Crystal	Symmetry	Method	Remark	Result	lab value
TiNiCu	I4mm	DFT (r2SCAN)	-	incompressibility 175 GPa	-
NaLi3(NH2)4	I-4	r²SCAN+rVV10	-	heat of formation -0.55 eV/atom	-
HfGeTe<sub>4</sub>	Cmc2<sub>1</sub>	rev-vdW-DF2	-	density ρ 7.17 g/cm3; energy above the convex hull of competing phases -5 meV atom⁻¹	density 7.35 g/cm³ (orthorhombic, 113 K, X-ray density)
antifluorite dilithium sulfide(110)	-	DFT (r2SCAN)	-	surface energy γ 0.53 J/m²	-
Li<sub>3</sub>Pd<sub>2</sub>H<sub>4</sub>	I4/mmm	DFT (r2SCAN)	-	density ρ 5.01 g/cm3; energy above the convex hull of competing phases 75 meV atom⁻¹; cohesive energy (E<sub>coh</sub>) 2.83 eV/atom; N(E<sub>F</sub>) 0.13 per eV per atom	-
Mn<sub>5</sub>Ir	Cmmm	SCAN	-	atomic volume 13.6 Å³ per atom	-
BaBi<sub>2</sub>Mo<sub>4</sub>O<sub>16</sub>	C2/c	r²SCAN+rVV10	-	density ρ 6.11 g/cm3; energy above the convex hull of competing phases -13 meV atom⁻¹; cohesive energy (E<sub>coh</sub>) 5.52 eV/atom	-
LaBiF<sub>6</sub>(011)	Amm2	r²SCAN+rVV10	-	surface energy γ 0.77 J/m²	-
Sr<sub>2</sub>Zn<sub>3</sub>Si	Imm2	DFT (r2SCAN)	-	net magnetic moment μ 0.00 μB/atom	-
MnUO<sub>4</sub> (manganese monouranate)	Cmmm	hybrid DFT (HSE06)	the magnetic order is undecided	largest local moment 4.18 Bohr magnetons; magnetization 0.74 T; energy by which FM order is favored over the best competing order 0.0 meV per magnetic atom	-
CoNi<sub>3</sub>Si<sub>4</sub>	Pm	DFT (r2SCAN)	-	atomic volume 11.8 Å³ per atom	-
Ni<sub>4</sub>Au<sub>2</sub>Si<sub>7</sub>	C2/m	DFT (r2SCAN)	-	density ρ 7.65 g/cm3; energy above the convex hull of competing phases -3 meV atom⁻¹; cohesive energy (E<sub>coh</sub>) 4.81 eV/atom; N(E<sub>F</sub>) 0.14 per eV per atom	-